TASK predicts that Si interstitial near the SiO2/Si3N4 interface (2.3 Å into the amorphous Si3N4 from interface 1, bonded to 2 N at charge +2, bonded to 1 N + 3 Si at charge -2) (remark: one site in one model; shallow levels aren't counted; includes a wider rearrangement of the stack; its rebonding leaves an atom further out short of a bond; the defect moves or rebonds away from this site) has a stable charge state q at EF = EV (amorphous Si3N4) of 2 e and a stable charge q with the Fermi energy at the amorphous Si3N4 conduction-band edge of -2 e.